Simulation summary

Formula  Symmetry  Theory  Remark  Formation energy [eV atom⁻¹]
LuCo4Au  F-43m, no. 216  WC  doubtful: it includes the strain energy of another functional's geometry  -0.18
Rb2BeCdAs2  P-4m2, no. 115  DFT (PBEsol)  -  -0.25
Hf2Cl4IBr3  P1  PET-OMat-S+D3(BJ) (machine-learned potential)  -  -1.86
TiMo2TaSi4  Pmm2, no. 25  DFT (PBEsol)  -  -0.40
InGaTe2S  Cm, no. 8  rVV10  -  -0.35
MgTiPt6  P4/mmm, no. 123  DFT (PBEsol)  -  -0.78
Na2AgPO4  I-42m, no. 121  MACE-MPA-0 (machine-learned potential)  -  -1.94
KAuSi2  P4/mmm, no. 123  r2SCAN meta-GGA  -  0.38
Ba2SrMgAg2  I4/mmm, no. 139  PET-MAD-S 1.6 (machine-learned potential)  -  -0.19
La4Hf3ZrGe4  C2/m, no. 12  DFT (PBEsol)  -  -0.64
HgZn4SSe4  R3m, no. 160  optB88-vdW  -  -0.64
W2PtIr  Amm2, no. 38  DFT-LDA  doubtful: it includes the strain energy of another functional's geometry  -0.17
YSbO4  I41/a, no. 88  DFT (PBEsol)  -  -2.41
Ta2V3Ni  R-3m, no. 166  PET-OMat-S (machine-learned potential)  -  -0.15
Sr2MgCu  P4mm  r2SCAN+SOC  -  0.07
Sr2NaLaIr  P4/mmm, no. 123  AM05  -  -0.15
TiPdAu2  Pmmn, no. 59  DFT (PBEsol)  -  -0.51
Mg3ZnZr4Bi4  I4mm  PET-OMat-S (machine-learned potential)  -  -0.30
PdPtNi2GeSi  P4mm, no. 99  DFT (PBEsol)  -  -0.60
ZrZnSi  P-6m2, no. 187  DFT (PBEsol)  -  -0.61
GaMoO4F  P4/nmm  SOGGA  -  -2.04
Nb3Ag2  I4/mmm, no. 139  r2SCAN meta-GGA  -  0.11
MgAl2Te4  I422, no. 97  DFT (PBEsol)  -  -0.39
Au2HgGeS2Te2  Fmm2  MACE-MPA-0 (machine-learned potential)  -  -0.08